Calculated properties

Compound	Space group	Case	Method	Remark	Result
O dangling bond (backed by one Si) near the interface of SiO2 on pseudomorphically strained Si0.5Ge0.5(001) lattice-matched to Si	-	5.3 Å into the amorphous SiO2 from interface 1, total charge 0, reaction: O-H + H′2 → O-H′ + HH′	RPBE	one path at one site in one model; the same calculation in HSE06 missed its lab check	transition state (TS) energy with the non-interacting neutral passivated defect and H2 gas molecule as the reference 2.99 eV
B1 PbSe	-	H at an interstitial site (H_i)	HSE06	-	dNN(H–Se) at q = +1 1.50 Å; dNN(H–Pb) at q = -1 2.21 Å
gaseous Mo(PhEt)	-	name: (ethylbenzene)molybdenum	binary-encounter-Bethe (BEB) theory on G0W0 levels//ωB97X-D3(BJ)	not checked against measurements	total cross section for ionization by electron impact at 50 eV 30.3 Å²; total cross section for ionization by electron impact at 70 eV 30.9 Å²; total cross section for ionization by electron impact at 100 eV 29.3 Å²; total cross section for ionization by electron impact at 200 eV 22.6 Å²; total cross section for ionization by electron impact at 500 eV 13.0 Å²; total cross section for ionization by electron impact at 1000 eV 7.80 Å²
Ru_i in amorphous La2Hf2O7	-	charge +1, mean over cells	HSE06 on r²SCAN geometries	not checked against measurements; a learned potential made the glass; a lower path may be missing	energy barrier to migrate 10 Å from the most stable site 2.27 eV
amorphous InGaO_x (In/Ga = 1/5)	-	Ga atom (bonded to 5 O; to 4 O without the defect; 3.80 Å from the defect) at an O vacancy (charge +2; the missing O was bonded to 3 Ga; nearest metals Ga at 2.1 Å, Ga at 2.3 Å, Ga at 2.7 Å, Ga at 2.7 Å and Ga at 3.8 Å)	r²SCAN	such values missed their lab check; a learned potential made the glass	C_Q(⁷¹Ga) 13.4 MHz; quadrupolar asymmetry 0.66
C2H4 adsorbed on hydroxylated monoclinic HfO2(001), with 7.6 bridging OH per nm²	-	coverage 0.95 per nm², intact	ωB97M-V//r²SCAN+rVV10	not checked against measurements	electronic adsorption energy ΔE_ads, exothermic negative -0.45 eV
amorphous Ga-Zn oxide (Ga:Zn = 1:5)	-	O atom (of a hydroxyl; neighbours Zn at 1.94 Å (which has 4 O), Zn at 2.01 Å (4 O), Zn at 2.10 Å (4 O); H at 0.994 Å; 0.99 Å from the defect) at interstitial H (charge +1; as a hydroxyl; nearest metals Zn at 2.5 Å, Ga at 2.5 Å, Zn at 2.5 Å, Zn at 2.6 Å and Zn at 2.7 Å)	r²SCAN	such values missed their lab check; a learned potential made the glass	¹⁷O quadrupole coupling constant (C_Q) -4.35 MHz; quadrupolar asymmetry 0.81
Hf_Al point defect close to the interface of amorphous HfO2 on amorphous Al2O3	-	1.1 Å into the amorphous Al2O3 from interface 1, at a site bonded to 5 O	HSE06	one site in one model; shallow levels aren't counted	thermodynamically stable charge state with EF at the valence band maximum of amorphous HfO2 1 e; defect charge state with the Fermi level at the conduction band edge of amorphous HfO2 -1 e
an O vacancy near the interface of amorphous ZrO2 on amorphous Al2O3	-	5.4 Å into the amorphous ZrO2 from interface 1, total charge 0, reaction: the O vacancy + H2 → 2 H on its cations	RPBE	one path at one site in one model; the H2 is bound to the site; a doubtful saddle; no saddle lies above both ends; more than one step, with one saddle converged; not checked against measurements	back-reaction barrier, Eb,rev 1.43 eV
low-cristobalite SiO2(101) (single-silanol coverage: 4.9 nm⁻²)	-	band of the symmetric Si-C stretch of CH3 bonded to Si (mixed with the symmetric Si-O stretch of O bonded to two Si; one mode per cell) at the reacting site before the step O-SiMe3* + Si2Cl6 → O-Si(SiCl3)Cl2* + SiMe3Cl (earlier: SiMe3(NMe2) binds at O-H and loses NMe2 as HNMe2; SiCl3 = trichlorosilyl), 1.6 nm² cell	PBEsol	not checked against measurements; less sure, as it couples to atoms that were held	surface-normal component of the infrared intensity per cell 3.2 km/mol
SnO2 (amorphous)	-	reaction Sn-O + CH3OH → Sn-OCH3 + H-O of one molecule with one Sn-O bond, at one 1.92 Å bond picked for a low transition state, with the attacked Sn bonded to 6 O, and the leaving O to 2 Sn at an angle of 140° to the bond	PBE0-D3(BJ) on r²SCAN+rVV10 geometries	a learned potential made the glass	calculated zone-center band gap of the bare supercell before adding the molecule 3.02 eV; calculated zone-center band gap of the supercell with the intact molecule next to the reaction site 2.93 eV
amorphous In-Ga-Zn-O (In:Ga:Zn = 4:1:1)	-	O atom (neighbours Zn at 2.00 Å (which has 4 O), In at 2.14 Å (5 O), In at 2.15 Å (5 O), In at 2.36 Å (6 O)), defect-free, quenched sample 6, 1 eV broadening, energy scale calibrated to ZnO's measured peak	r²SCAN with a full core hole	such values missed their lab check; a learned potential made the glass	O K-edge XANES onset energy at σ = 0.25 Mb 531.81 eV; E_centroid (O K-edge XAS, 528–548 eV) 537.93 eV; O K-edge XAS peak position (1st of 2 peaks) 534.1 eV; energy position of oxygen K-edge XANES peak 2 of 2 537.9 eV
cubic MgZn3Se4	P-43m, No. 215	Gd atom occupying a Zn lattice site (Gd_Zn), an ordered alloy	HSE06	this method missed its lab check	maximum stable charge state 1 e; lowest value of q among the stable charge states 0.00 e
amorphous In-Ga-Zn oxide (In:Ga:Zn = 3:1:1)	-	Zn atom (bonded to 4 O; 3.98 Å from the defect) at an O vacancy holding one H (charge -1; as H on metal; the missing O was bonded to 2 In, 1 Ga and 1 Zn; nearest metals Zn at 2.0 Å, Ga at 2.1 Å, In at 2.3 Å, In at 2.5 Å and In at 3.2 Å)	r²SCAN	not checked against measurements; a learned potential made the glass; it may ionize in a larger cell; metals trap two of the electrons, and in HSE06 such forms are almost never as stable as charge +1; without the cell's charged background, about 0.2 eV higher per unit of positive charge; with the core hole its sign may differ	ΔEB(Zn 1s, initial state) with respect to the pristine-film Zn average 0.01 eV; Zn 1s binding energy shift in the initial-state approximation, relative to the same atom without the defect 0.08 eV
bixbyite In2O3 exposing an adsorbate-free (111) plane	-	C atom (bonded to O and 2 C) of intact adsorbed hexafluoroacetylacetone (enol), coverage 0.56 per nm²	r²SCAN ΔSCF on r²SCAN+rVV10 geometries	its lab check passed, but had no case like this	EB(C 1s) (adsorbate-free surface E_vac = 0, calibrated to one experimental line) 291.78 eV
bare Ni(111) surface	-	ordered monolayer of the phosphonic acid C11H23O3P (R-PO(OH)2 → RPO3H* + ½ H2, R = undec-10-enyl), 3.21 molecules per nm², 1 per cell	rev-vdW-DF2	not checked against measurements; uncertain by about 0.2 μB	adsorption-induced change in the spin magnetic moment of the ferromagnetic slab 0.3 μB per molecule
4H-SiC	-	Ru atom occupying a C lattice site (Ru_C), 4H polytype, quasi-cubic (k) C site, neutral, 1e20 defects/cm³, averaged over directions	HSE06 (partly with r²SCAN force constants) + T-matrix and Boltzmann transport	the same calculation in r2SCAN missed its lab check; from a small supercell, whose images affect the defect strongly; rough, as it relaxed to another structure than r2SCAN's; that move may be an artifact of one k-point	κ_lat at 300 K with the defects modeled as pure mass disorder 176 W m⁻¹ K⁻¹; κ_lat at 300 K with the defect modeled as a pure force-constant perturbation 235 W m⁻¹ K⁻¹
thermal ALD of Co on Co(0001) from Co(EtCp)2, then H2O	-	doses: 10 Pa for 2 s then 100 Pa for 10 s, with 5 s purges	a mean-field microkinetic model on optB88-vdW//rev-vdW-DF2 (worse than guessing on published processes)	this model missed its lab check; the model has no sink for the precursor's carbon, so any that stays limits growth; no sign that the precursor is stable; saturation is unsure, as dense layers rebuild the surface	high-temperature end of the ALD window for a scan from 50 to 400 °C 400 °C
alpha-Ga2O3	R-3c	interstitial Si, charge +4	PBEsol	-	silicon–oxygen distance for the 6 closest oxygen neighbors 1.81 Å; radial force constant kr between Si and each of its 6 nearest O neighbours 5.5 eV/Å²; silicon–gallium distance for the 2 closest gallium neighbors 2.44 Å; radial force constant kr between Si and each of its 2 nearest Ga neighbours 10.0 eV/Å²
amorphous InZnO_x (In/Zn = 1/5)	-	O atom (neighbours Zn at 1.96 Å (which has 4 O), Zn at 1.98 Å (4 O), Zn at 2.06 Å (5 O), In at 2.23 Å (6 O)), defect-free, quenched sample 3, 1 eV broadening, energy scale calibrated to ZnO's measured peak	r²SCAN with a full core hole	not checked against measurements; a learned potential made the glass	O K-edge absorption cross section at the 1st of 2 peaks 0.90 Mb; O K-edge absorption cross section at the 2nd of 2 peaks 1.09 Mb
β-Si3N4	P63/m	Fe on Si's site, in its lowest form at each charge	DD-r²SCAN	the spin is unsure; not checked against measurements	transition level ε(0/1-) measured from the VBM 1.27 eV; d(ET − EV)/dp, 0/-1 level 0 meV/GPa; pressure coefficient of the (0/-1) transition level relative to the conduction band, as depth below the CBM 14 meV/GPa
the reaction Zn(C2H5)2* + WCl5* → Zn(C2H5)2Cl* + WCl4* on W(110)	-	-	harmonic transition-state theory on rev-vdW-DF2	this method missed its lab check on barriers; only an estimate, as no saddle converged	common logarithm of the rate constant of the forward reaction in s⁻¹ per site, at 200 °C and unit coverages 5.1; common logarithm of the rate constant of the forward reaction in s⁻¹ per site, at 300 °C and unit coverages 6.7; common logarithm of the rate constant of the forward reaction in s⁻¹ per site, at 400 °C and unit coverages 7.9
aqueous Si(OH)3-OSi(NH2)3 + HF reaction (Si–O cleavage, silicon oxynitride cluster model)	-	3 further explicit waters, etchant at 1 mol/L, associative path	PBE0-D3(BJ)/SMD//B3LYP-D4	this method missed its lab check	Gibbs energy of activation at 25 °C taken as the largest increase from the reactants or any preceding minimum 49.6 kJ mol⁻¹; log10 of the Eyring rate constant per bond (s⁻¹) at 25 °C and 1 M etchant 4.1
reaction in which HF, acting with the H3O⁺ cation, splits the Zr–O bond of ZrF3–OSi(OH)3 (a cluster model of zirconium silicate) in water	-	3 further explicit waters, etchant at 1 mol/L, its parts already together, a path on which the metal first binds the new group	PBE0-D3(BJ)/SMD//B3LYP-D4	this method missed its lab check; the change with temperature is unreliable; the metal has fewer neighbors than in many solids, so may react far more easily than its film; the metal may hold too few waters; ωB97M-V's barriers on metals are below measured ones; forms with a further bridge, which can be much lower, were left out	log10 of the per-bond transition state theory rate in s⁻¹ at 80 °C with 1 M preformed etchant complex 7.3